DFT results

When HgAsO3 (P-31m) is calculated with DFT-r2SCAN, the net magnetic moment is 0.00 μB per atom.